{"formula": "B substituting for Si at the coincidence interface of tetragonal MoSi2(110) with Si-terminated 3C-SiC(111)", "case": "substituting for Si 0.8 Å from the interface plane, one solute atom per 0.71 nm², matched at 4:9 surface cells, rotated by 0.1°, SiC strained by -2% and -2.3%", "xc": "DFT (r2SCAN)", "remark": "not checked against measurements; an idealized interface, with no sites tried inside the SiC", "segregation energy from a substitutional site in bulk MoSi2 (negative if bound) [eV]": 0.09}
{"formula": "OH-terminated monoclinic HfO2(001) (7.6 bridging OH nm⁻²)", "case": "band of the antisymmetric Hf-O stretch of O bonded to three Hf (the 2nd highest in wavenumber of 3 such; one mode per cell) at the reacting site after the step O-H* + O-HfCl3* → (O)2HfCl2* + HCl (earlier: HfCl4 binds at O-H and loses Cl as HCl; one surface proton had also moved), simulation cell of 1.1 nm²", "xc": "rev-vdW-DF2", "remark": "such values missed their lab check in r2SCAN+rVV10; the product may have lower forms", "harmonic wavenumber [cm-1]": 627}
{"formula": "cubic BP", "sg": "F-43m, no. 216", "case": "under (111)[11-2] shear, all other stress components relaxed", "xc": "DFT (r2SCAN)", "stiffness of the softest long-wavelength acoustic wave (at 38.5% shear strain) [GPa]": 26.3}
{"formula": "PtAl2", "sg": "Fm-3m", "case": "Ar migration by the interstitial mechanism, at rest Ar takes a site of Pt and pushes that atom out, at the highest saddle for diffusion in three dimensions, Ar next to 2 Pt and 4 Al, host Al displaced off the lattice sites", "xc": "DFT (r2SCAN)", "Bader charge of Ar [e]": -0.08, "Bader volume of Ar [Å³]": 18.7}